DFT results

Within HSE06 hybrid DFT, an osmium atom occupying a hafnium lattice site (Os_Hf) in monoclinic HfO2 (charge +3, spin 1/2, about C1 symmetry, nucleus: O with 1 Os at 1.83 Å and 2 Hf at 2.27 to 2.28 Å, 1.83 Å from the atom with the most spin) is found to have an isotropic ¹⁷O hyperfine coupling a of 0.83 MHz, an axial ¹⁷O hyperfine coupling b (A∥ = a + 2b) of -13.3 MHz, a quadrupole coupling eQVzz/h of ¹⁷O of 6.31 MHz, a field-gradient asymmetry η of 0.45, a net spin on the atom (in its Voronoi cell) of 0.021 electrons and a net p spin on the atom (in its PAW sphere) of 0.004 electrons.
A calcium atom occupying an aluminum lattice site adjacent to a silicon atom occupying an aluminum lattice site (Ca_Al–Si_Al) in alpha-Al2O3 (space group #167) (charge -1, spin 1/2, about C1 symmetry, nucleus: O with 3 Al at 1.80 to 1.94 Å, 2.36 Å from the atom with the most spin) was studied in DD-PBE0 on HSE06 geometries (remark: this charge is never the stable one), where its isotropic ¹⁷O hyperfine coupling a equals -106 MHz, its axial ¹⁷O hyperfine coupling b (A∥ = a + 2b) equals -12.0 MHz, its quadrupole coupling eQVzz/h of ¹⁷O equals 2.32 MHz and its net spin on the atom (in its Voronoi cell) equals 0.089 electrons.
the reaction Al(C2H5)2* + RuCl2(CO)3* → Al(C2H5)2Cl* + RuCl(CO)3* on the Al/Ru-terminated RuAl(110) surface was studied in rev-vdW-DF2 (remark: this method missed its lab check; a much lower path may exist; only an estimate, as no saddle converged), where its activation barrier from the separately adsorbed reactants equals 1.26 eV.
The reaction Si-CH3 + CH3OH → Si-OCH3 + CH4 of one molecule with one Si-CH3 bond in non-crystalline SiC hydrogenated to 42 at.% H (cell formula Si40C44H60) (a 1.89-Å bond chosen so that the product is low in energy, with 4 C on the attacked Si and 3 H plus 1 Si on the leaving C at 104°, 109° and 122° to the bond) was studied in r²SCAN on r²SCAN+rVV10 geometries (remark: barely checked against measurements; the glass is a bond-switching model; probably about 0.2 eV too low, to judge by coupled cluster on molecules), where its transition-state energy (relative to the free gas and the empty glass) equals 2.68 eV and its activation barrier (from the molecule's lowest state beside the bond) equals 2.58 eV.